Computed values

formula	symmetry	case	method	remark	result
α-cristobalite SiO2(101) surface with a single-silanol density of 4.9 nm⁻²	-	reaction O-InMe2* + H2O + H2O → O-InMe(OH)* + CH4 + H2O (co-reactant's ligand exchange; following O-H* + InMe3 → O-InMe2* + CH4; the grafted In is bonded to one O and one OH of the surface), lateral cell area of 1.63 nm²	ωB97M-V//r2SCAN+rVV10 with a CCSD(T) cluster correction	not checked against measurements	joint adsorption energy of the two molecules in the pre-reaction state, bound if negative -1.22 eV; reaction energy with both reactants and products at infinite separation -0.71 eV; pre-desorption reaction energy, from separated reactants to adsorbed products -1.86 eV; total desorption energy for the two gaseous byproducts 1.15 eV
InGaZnO4 (amorphous, quench rate = 270 K/ps)	-	O atom (bonded to 1 In, 2 Ga and 1 Zn; 2.84 Å from the defect) at an O vacancy holding one H (charge +1; as H on metal; the missing O was bonded to 2 In and 1 Ga; nearest metals Ga at 1.9 Å, In at 2.1 Å, In at 2.5 Å, Ga at 3.5 Å and In at 3.5 Å)	r2SCAN	such values missed their lab check; a learned potential made the glass; the sign means little, as η is near 1	¹⁷O NMR quadrupolar coupling parameter C_Q 0.85 MHz; EFG tensor asymmetry 0.96
Pca2_1 HfO2 (011) slab in vacuum (4 cation layers)	-	c as the polar axis, unpassivated	HSE06 on r2SCAN+rVV10 geometries	not checked against measurements; it may have no barrier to the lower form; only metastable	electron potential energy in vacuum outside the positive polar surface minus that outside the negative one -0.73 eV
otherwise H-passivated Si(001)-(2×1) surface	-	gain peak (mostly the scissor of NH2 bonded to Ge) in the infrared difference spectrum (after less before, reacting groups only, field normal to the surface, 20 cm-1 line width) of the step NH3(g) → NH2* + H* (at the two atoms of one dimer (bare Ge and bare Ge)), A_cell = 2.4 nm²	r2SCAN+rVV10	the product may have lower forms	harmonic vibrational frequency 1549 1/cm
dissociation of adsorbed Mo(cyclo[CCHCHCHCH])(CH2CHCH2)(CO)2 into Mo(CH2CHCH2)(CO)2* and cyclo[CCHCHCHCH]* on Mo(110)	-	-	optB88-vdW//rev-vdW-DF2	the same calculation in rev-vdW-DF2 missed its lab check	activation energy (Ea) relative to the adsorbed reactant state 0.35 eV
loss of one H atom from adsorbed CH3CHCH2 to the Ru(10-11) surface, leaving CH3CHCH* and H*	-	-	harmonic transition-state theory on optB88-vdW//rev-vdW-DF2	the same calculation in rev-vdW-DF2 missed its lab check on barriers	log₁₀ of the forward rate constant kf (s⁻¹) at 200 °C 10.0; log₁₀ of the forward rate constant kf (s⁻¹) at 300 °C 10.6; log₁₀ of the forward rate constant kf (s⁻¹) at 400 °C 11.0; lg(k_rev/s⁻¹) at 300 °C, site-normalised, unit coverages 7.0; log10 of the reactive sticking probability at 300 °C 0.0
CO2 adsorbed on Ir(111)	-	-	RPBE//rev-vdW-DF2	the same calculation in rev-vdW-DF2 missed its lab check	E_ads (negative if bound) 0.10 eV; energy of formation from H2O(g), CH4(g) and H2(g) 2.12 eV
HfZrO4 (HZO)	Pc, monoclinic	Si at the Hf position neighboring the Zr vacancy, polar orthorhombic phase, Hf and Zr in alternate (001) planes, charge -4, C1 symmetry, local vibrational mode: the highest of 4, mainly a stretch of O-Si	r2SCAN	-	fractional contribution to the kinetic energy of the mode from one oxygen atom located 1.58 Å from the defect silicon 0.60; mode kinetic energy fraction on the defect Si 0.36
SiH3(NEt2) adsorbed on bare W(110)	-	molecular adsorption, coverage 0.88 nm⁻²	vdW-DF2	the same calculation in r2SCAN+rVV10 missed its lab check	adsorption energy E_ads (negative = exothermic) -1.91 eV